Simulation summary

| crystal | space group | system | theory | remark | ΔEf(q = +1) with the Fermi energy at the VBM [eV] | ΔEf(q = -1) with the Fermi energy at the VBM [eV] |
|---|---|---|---|---|---|---|
| tungstenite (tungsten(IV) sulfide) | P63/mmc, no. 194 | Re-on-W substitution (Re_W), μ_Re − μ_Re(elemental) = 0 eV, μ_W − μ_W(elemental) = 0 eV | r2SCAN+rVV10 with HSE06 band edges | not checked against measurements | 0.81 | 3.39 |